Calculated properties

PET-OMat-S (machine-learned potential) predicts that MgNiO2 (C2/m) has a compression modulus of 163 GPa.